At the PBEsol level, the band of the antisymmetric Si-C stretch of CH3 bonded to Si (mixed with the rock of CH3 bonded to Si; symmetric Si-N stretch of NH bonded to two Si; the higher in wavenumber of 2 such; one mode per cell) at the reacting site after the step N-H* + SiMe3(NMe2) → N-SiMe3* + HNMe2 on α-cristobalite SiO2(101) with 4.9 NH2 per nm² (1.6 nm² cell) (remark: not checked against measurements; one of several forms of this termination; the product may have lower forms; rough, from few k-points) shows an IR intensity per cell summed over both in-plane directions of 25 km/mol.
According to PBEsol, the band of the symmetric Si-H stretch of SiH2 bonded to two Si (one mode per cell) at the reacting site after the step Si2H6(g) → Si2H5* + H* (at the two atoms of one dimer (bare Si and bare Si)) on H/Si(001)-(2×1) (fully covered apart from the reacting sites) (supercell cross-section 2.4 nm²) (remark: not checked against measurements; the product may have lower forms) has an IR intensity per cell from the dynamic dipole normal to the surface of 1.7 km/mol.
At the HSE06-D3(BJ) level, the band of the bend of NH bonded to Al and Hf (the higher in wavenumber of 2 such; one mode per cell) at the reacting site after the step N-H* + HfCl4 → N-HfCl3* + HCl on (10-10) surface of AlN with one NH2 group bonded to each outermost aluminum and one hydrogen atom to each outermost nitrogen (supercell cross-section 0.9 nm²) (remark: not checked against measurements; the product may have lower forms) shows an IR intensity per cell from the dynamic dipole normal to the surface of 78 km/mol.
At the PBEsol level, the band of the O-H stretch of hydrogen-bonded OH bonded to two Hf (the higher in wavenumber of 2 such; one mode per cell) at the reacting site after the step O-H* + MoO2Cl2 → O-MoO2Cl* + HCl on hydroxylated m-HfO2(-111) (2.3 terminal OH and 2.3 μ-OH per nm²) (supercell cross-section 1.3 nm²) (remark: not checked against measurements; the product may have lower forms) shows an IR intensity per cell from the dynamic dipole normal to the surface of 27 km/mol.